[HSE06+D3] Al₂SnSb₂ (Pnma): calculated electronic band gap = 1.16 eV
[HSE06 hybrid DFT] lead sesquioxide (Pb₂O₃) (Pnma): calculated electronic band gap = 2.30 eV
[r²SCAN+rVV10] MgSi₂As₂Br₂ (R3̄m): calculated electronic band gap = 1.73 eV
[r2SCAN meta-GGA] actinium oxide (Ac₂O₃) (Cmcm): calculated electronic band gap = 3.99 eV
[HSE06 hybrid DFT] Zr(TeO₃)₂ (P2₁/c): calculated electronic band gap = 4.86 eV
[HSE06+D3] Si₂S (P6₃/mmc): calculated electronic band gap = 0.08 eV
[r²SCAN+rVV10] La₃Sn (Pm3̄m): calculated electronic band gap = 0.00 eV
[TASK] CaMg₅Ta₂O₂N₆ (Pc): calculated electronic band gap = 2.44 eV
[r2SCAN meta-GGA] Ba₃Ga₂Ge₂ (Immm): calculated electronic band gap = 0.00 eV
[r2SCAN meta-GGA] NaNbSiO5 (P21/c): calculated electronic band gap = 3.94 eV
[r2SCAN meta-GGA] Sn4Bi (R-3m): calculated electronic band gap = 0.00 eV
[r2SCAN meta-GGA] pseudobrookite-type magnesium dititanate: calculated electronic band gap = 3.26 eV [experiment: band gap = 3.4 eV (pseudobrookite)]
[r2SCAN meta-GGA] LiTaW₃Si₈N₁₆ (R3m): calculated electronic band gap = 1.93 eV
[HSE06 hybrid DFT] Hg₂CdZnBr₈ (R3m): calculated electronic band gap = 2.95 eV
[r2SCAN meta-GGA] zinc oxide (ZnO) (P6₃mc): calculated electronic band gap = 1.18 eV [experiment: ZnO (hexagonal): band gap = 3.3 eV (298 K, direct, approximate)]
[HSE06 hybrid DFT] SrTh₂GeNb₂O₁₂ (C2/c): calculated electronic band gap = 5.40 eV
[r²SCANh] zinc-blende indium phosphide (F4̄3m): calculated electronic band gap = 1.52 eV [experiment: band gap = 1.42 eV (zincblende, 0 K)]
[r²SCAN+rVV10] Sr₄Bi₂Te (I4̄2d): calculated electronic band gap = 1.50 eV
[r²SCAN+rVV10] Tl2SnSiTe4 (P21/c): calculated electronic band gap = 1.06 eV
[HSE06 hybrid DFT] Cu₂SiO₃ (Cmc2₁): calculated electronic band gap = 2.97 eV
[HSE06 hybrid DFT] K₃WN₃ (Cmcm): calculated electronic band gap = 2.49 eV
[r²SCAN+rVV10] InAs₂O₆ (P3̄1m): calculated electronic band gap = 0.00 eV
[DD-r²SCANH with spin-orbit coupling] GaSi₄C₄N (R3m): calculated electronic band gap = 3.26 eV
[r2SCAN meta-GGA] HfIr₃B₄ (P6₃/m): calculated electronic band gap = 0.00 eV
[G0W0 with spin-orbit coupling] Ga₅AsTe₄ (R3m): calculated electronic band gap = 0.95 eV
[HSE06 hybrid DFT] Li₂CdTe₂ (P3m1): calculated electronic band gap = 1.95 eV
[HSE06 hybrid DFT] TmCuZnS₃ (R3m) (remark: 4f levels left out): calculated electronic band gap = 2.22 eV
[DD-RSH-CAM with spin-orbit coupling] In4SeS3 (Cc): calculated electronic band gap = 2.39 eV
[r2SCAN meta-GGA] Ra2HgSn (Pmma): calculated electronic band gap = 0.00 eV
[HSE06 hybrid DFT] Ca₂ZrTiO₆ (P2₁/c): calculated electronic band gap = 4.58 eV
[r2SCAN meta-GGA] W2IrB2 (Pnnm): calculated electronic band gap = 0.00 eV
[HSE06 hybrid DFT] Bi6O6TeCl4 (I4/mmm): calculated electronic band gap = 0.80 eV